Simulation summary

formula	case	functional	remark	result
a bilayer of ZrSSe (Se-Zr-S from the bottom) on ZrSSe (S-Zr-Se from the bottom) in AbC AbC stacking	sites lettered from the bottom, anions in capitals	optB86b-vdW	not checked against measurements	rigid-layer shear (C) mode frequency 20.8 cm-1; ω$_{LBM}$ (rigid layers) 36.6 cm-1
As-vacancy defect near the interface between HfO$_2$ and GaAs(110)	GaAs side of interface 1 (upper (110) face, against HfO$_2$), 7.1 Å deep, coordinated by 4 Ga	HSE06 hybrid DFT	one site in one model	net spin moment of the cell at charge +2 1 μ_B; minimum gallium–gallium separation across the vacancy in the +2 charge state 4.34 Å; maximum Hirshfeld spin moment on a single atom (Ga), charge state +2 0.18 μ_B